Calculated properties

r2SCAN on HSE06 geometries run on monoclinic HfO2 in P21/c, Y on Hf's site, charge 0, spin 1/2, about C1 symmetry, nucleus: O with 3 Hf at 2.04 to 2.15 Å, 2.69 Å from the atom with the most spin (remark: a lower, rearranged state exists) finished: CQ(¹⁷O) = -0.46 MHz, site spin magnetisation (Voronoi-cell integration) = 0.034 electrons